Simulation summary

compound & space group & system & method & result & experimental value \\
\hline
vacancy-ordered double perovskite rubidium hexachlorotitanate(111) & - & 11.4 Å thick film & DFT (LDA) & VBM depth below vacuum 6.85 eV & - \\
monoclinic Sn$_2$PtS$_2$Se$_4$ & Cm, monoclinic & 2D sheet, 1L & PET-OMat-S+D3(BJ) (machine-learned potential) & cleavage energy 0.40 J/m^2 & - \\
trigonal GeSi$_2$C$_2$Sn & P3m1, trigonal & - & DFT (PBEsol) & density of states N(E) averaged over approximately E$_F$ ± 0.2 eV 0.134 states/eV per atom & - \\
trigonal CsRbSnF$_6$(11$\bar{2}$0) & P3m1, trigonal & 12.4 Å thick film & hybrid DFT (HSE06) & calculated bandgap 7.35 eV & - \\
powellite (calcium molybdate) & - & (001)-oriented surface, 5.8 Å thick film & DFT (PBEsol) & EA 3.88 eV & - \\
monoclinic rubidium fluorosulfite(001) & P2$_1$/m, monoclinic & 6.8 Å thick film & DFT (PBE) & calculated bandgap 4.42 eV & - \\
trigonal NaLi$_2$H$_3$(10$\bar{1}$0) & P$\bar{3}$m1, trigonal & 5.3 Å thick film & DFT (PBEsol) & distance between the top and bottom atomic planes of the slab 4.649 Å; shortest interatomic distance 1.730 Å & - \\
cubic In$_3$GaSb$_4$ & P$\bar{4}$3m, cubic & - & revTPSS & enthalpy of formation -0.04 eV per atom & - \\
monoclinic OsRuAs$_4$ & P2/m, monoclinic & - & MACE-MPA-0 (machine-learned potential) & V/N 17.2 Å^3/atom & - \\
hexagonal ZrMoN$_2$(11$\bar{2}$0) & P$\bar{6}$m2, hexagonal & 8.9 Å thick film & DFT (r2SCAN) & specific surface energy 1.77 J/m^2 & - \\
monoclinic ZrPtS$_2$Se$_2$ & Pm, monoclinic & 2D sheet, 2-layer slab & HSE06@PBE & calculated lowest direct band-gap energy E$_{dir}$ 1.510 eV & - \\
cotunnite-type calcium fluoride(010) & - & 5.3 Å thick film & DFT (PBE) & VBM depth below vacuum 8.44 eV & CaF2 (Fm-3m): ionisation energy 11.96 eV (printed as work function, counted from valence band top) \\
hexagonal Fe$_3$Ge$_2$(11$\bar{2}$0) & P$\bar{6}$m2, hexagonal & 5.9 Å thick film & DFT (PBEsol) & density of states N(E) averaged over approximately E$_F$ ± 0.2 eV 0.988 states/eV per atom; spin polarization near E$_F$ -28.02 %; largest local spin magnetic moment μ$_{spin}$ 2.070 μB & - \\
rhombohedral SiSn & R$\bar{3}$m, rhombohedral & - & DFT (PBEsol) & density of states N(E) averaged over approximately E$_F$ ± 0.4 eV 0.258 states/eV per atom & - \\
tetragonal Pd$_5$CdSe & P4/mmm, tetragonal & cadmium-site cobalt, 1 out of 4 & DFT (PBE) & lattice parameter a 4.046 Å; cell length c 7.102 Å; mean distance between the dopant and its 12 nearest neighbours 2.791 Å; atomic volume change ΔΩ/Ω$_0$ -1.371 % & - \\
YLuAl2O6 & R32 & - & MACE-MPA-0 (machine-learned potential) & enthalpy of formation -3.45 eV per atom & - \\